With hybrid DFT (HSE06), we obtain for cubic GaN (+1.5% shear, axes [110] and [001]) a theoretical band gap of 2.95 eV. When unstrained GaN (zincblende, F-43m) is measured, the band gap is 3.3 eV (direct).